transition-state theory on r2SCAN+rVV10 gives an isolated ruthenium adatom on the (100) surface of copper subjected to 1.5% tensile biaxial strain (remark: not checked against measurements) an adatom hop rate per path along the easy diffusion direction at 25 °C of 0.43 s⁻¹, an adatom hop rate per path along the easy diffusion direction at 100 °C of 170 s⁻¹, an adatom hop rate per path along the easy diffusion direction at 250 °C of 160000 s⁻¹ and an adatom hop rate per path along the easy diffusion direction at 400 °C of 7e+06 s⁻¹.

transition-state theory on RPBE with r2SCAN+rVV10's prefactor predicts that a lone F ad-atom on Ru(0001) (remark: the same calculation in r2SCAN+rVV10 missed its lab check on barriers; only a scale, as the barrier is under 3 kT) has an adatom hop rate per path along the easy diffusion direction at 25 °C of 2.2e+11 s⁻¹, an adatom hop rate per path along the easy diffusion direction at 100 °C of 3.8e+11 s⁻¹, an adatom hop rate per path along the easy diffusion direction at 250 °C of 7e+11 s⁻¹ and an adatom hop rate per path along the easy diffusion direction at 400 °C of 9.9e+11 s⁻¹.

transition-state theory on PBEsol with r2SCAN+rVV10's prefactor predicts that a lone Nb ad-atom on Mo(110) (remark: the same calculation in r2SCAN+rVV10 missed its lab check on barriers) has an adatom hop rate per path along the easy diffusion direction at 25 °C of 35000 s⁻¹, an adatom hop rate per path along the easy diffusion direction at 100 °C of 1.2e+06 s⁻¹, an adatom hop rate per path along the easy diffusion direction at 250 °C of 7.1e+07 s⁻¹ and an adatom hop rate per path along the easy diffusion direction at 400 °C of 6.7e+08 s⁻¹.

transition-state theory on PBEsol with r2SCAN+rVV10's prefactor predicts that a single adatom of Cu on the W(110) substrate capped with one pseudomorphic Au layer (remark: not checked against measurements; the added element's arrangement is assumed) has an adatom hop rate per path along the easy diffusion direction at 25 °C of 1.7e+06 s⁻¹, an adatom hop rate per path along the easy diffusion direction at 100 °C of 2.8e+07 s⁻¹, an adatom hop rate per path along the easy diffusion direction at 250 °C of 7.1e+08 s⁻¹ and an adatom hop rate per path along the easy diffusion direction at 400 °C of 4.2e+09 s⁻¹.

transition-state theory on RPBE with r2SCAN+rVV10's prefactor predicts that the Ru adatom on pseudomorphic 2 ML Nb/Ta(110) (remark: not checked against measurements; the added element's arrangement is assumed) has an adatom hop rate per path along the easy diffusion direction at 25 °C of 29000 s⁻¹, an adatom hop rate per path along the easy diffusion direction at 100 °C of 1e+06 s⁻¹, an adatom hop rate per path along the easy diffusion direction at 250 °C of 5.6e+07 s⁻¹ and an adatom hop rate per path along the easy diffusion direction at 400 °C of 5.3e+08 s⁻¹.

transition-state theory on r2SCAN+rVV10 with PBEsol's prefactor gives a single adatom of Cu on the Rh(111) substrate capped with one pseudomorphic Ir layer (remark: not checked against measurements; the program warned about an electronic state; the slab's magnetism may be an artefact; the added element's arrangement is assumed; only a scale, as the barrier is under 3 kT) an adatom hop rate per path along the easy diffusion direction at 400 °C of 1.4e+11 s⁻¹.

transition-state theory on PBEsol with r2SCAN+rVV10's prefactor predicts that a single F adatom on graphene (remark: the same calculation in r2SCAN+rVV10 missed its lab check on barriers) has an adatom hop rate per path along the easy diffusion direction at 25 °C of 1e+07 s⁻¹, an adatom hop rate per path along the easy diffusion direction at 100 °C of 2.2e+08 s⁻¹, an adatom hop rate per path along the easy diffusion direction at 250 °C of 7.4e+09 s⁻¹ and an adatom hop rate per path along the easy diffusion direction at 400 °C of 5.2e+10 s⁻¹.

transition-state theory on PBEsol predicts that a single Ta adatom on Al(111) (remark: the same calculation in r2SCAN+rVV10 missed its lab check on barriers; the search for paths was incomplete; a saddle lies slightly off the traced path; the prefactor is assumed, and may be tenfold off; only a scale, as the barrier is under 3 kT) has an adatom hop rate per path along the easy diffusion direction at 250 °C of 1.2e+12 s⁻¹ and an adatom hop rate per path along the easy diffusion direction at 400 °C of 2.6e+12 s⁻¹.

transition-state theory on r2SCAN+rVV10 predicts that an isolated Ag adatom on the bare TiN(100) surface (remark: this method missed its lab check on barriers; the program warned about an electronic state; only a scale, as the barrier is under 3 kT) has an adatom hop rate per path along the easy diffusion direction at 25 °C of 3.3e+11 s⁻¹, an adatom hop rate per path along the easy diffusion direction at 100 °C of 4.4e+11 s⁻¹, an adatom hop rate per path along the easy diffusion direction at 250 °C of 6.2e+11 s⁻¹ and an adatom hop rate per path along the easy diffusion direction at 400 °C of 7.4e+11 s⁻¹.

transition-state theory on PBEsol predicts that a single Si adatom on Si(111), with one H on each top Si atom (remark: the same calculation in r2SCAN+rVV10 missed its lab check on barriers; it has partly or wholly broken a bond of the surface; the prefactor is assumed, and may be tenfold off) has an adatom hop rate per path along the easy diffusion direction at 25 °C of 0.00035 s⁻¹, an adatom hop rate per path along the easy diffusion direction at 100 °C of 0.82 s⁻¹, an adatom hop rate per path along the easy diffusion direction at 250 °C of 6000 s⁻¹ and an adatom hop rate per path along the easy diffusion direction at 400 °C of 900000 s⁻¹.

transition-state theory on RPBE with r2SCAN+rVV10's prefactor predicts that an isolated Ir adatom on Ir(111) with 0.25 ML of Zr substituted into the surface layer (remark: not checked against measurements; functionals disagree on its spin; the added element's arrangement is assumed) has an adatom hop rate per path along the easy diffusion direction at 25 °C of 1.5 s⁻¹, an adatom hop rate per path along the easy diffusion direction at 100 °C of 380 s⁻¹, an adatom hop rate per path along the easy diffusion direction at 250 °C of 220000 s⁻¹ and an adatom hop rate per path along the easy diffusion direction at 400 °C of 7.4e+06 s⁻¹.

transition-state theory on HSE06//r2SCAN+rVV10 with r2SCAN+rVV10's prefactor gives a single Cu adatom on monolayer MoS2 under 1.5% of biaxial tension (remark: the same calculation in r2SCAN+rVV10 missed its lab check on barriers) an adatom hop rate per path along the easy diffusion direction at 25 °C of 1.6e+07 s⁻¹, an adatom hop rate per path along the easy diffusion direction at 100 °C of 2e+08 s⁻¹, an adatom hop rate per path along the easy diffusion direction at 250 °C of 3.5e+09 s⁻¹ and an adatom hop rate per path along the easy diffusion direction at 400 °C of 1.7e+10 s⁻¹.

transition-state theory on rev-vdW-DF2 with r2SCAN+rVV10's prefactor gives an isolated Cu adatom on the bare TaC(100) surface (remark: the same calculation in r2SCAN+rVV10 missed its lab check on barriers) an adatom hop rate per path along the easy diffusion direction at 25 °C of 3.6e+09 s⁻¹, an adatom hop rate per path along the easy diffusion direction at 100 °C of 1.2e+10 s⁻¹ and an adatom hop rate per path along the easy diffusion direction at 250 °C of 5.1e+10 s⁻¹.